Computed values

Within revPBE, tetragonal LiVBr$_{4}$ [No. 109] is found to have a largest local spin magnetic moment μ$_{spin}$ of 1.874 Bohr magnetons.
orthorhombic Na$_{2}$VO$_{3}$ [No. 36] was studied in r²SCAN, where its largest local spin magnetic moment μ$_{spin}$ equals 0.993 Bohr magnetons.
Within DFT-LDA, a sheet of CrBr3 is found to have a largest local spin magnetic moment μ$_{spin}$ of 2.764 Bohr magnetons.
Within LAK, tetragonal ordered MnSe$_{0.5}$Te$_{0.5}$ [No. 115] (cell parameters taken from Zn$_{2}$SeTe) is found to have a largest local spin magnetic moment μ$_{spin}$ of 4.441 Bohr magnetons.